{"compound": "NbW2S6", "system": "neutral S vacancy (next to 2 Nb and 1 W) in a sheet, 27-atom cell", "method": "DFT (PBEsol)", "density of states within about 0.4 eV of the Fermi energy [states/eV per atom]": 0.420}